| compound | symmetry | case | method | average volume per atom [A^3/atom] |
|---|---|---|---|---|
| BaAl2ZrO6 | I-42m, No. 121 | - | PBEsol | 10.7 |
| Ru4Si3Ge | R3, No. 146 | uniaxial strain ∥ [1-100]: -2.4% | r2SCAN | 13.2 |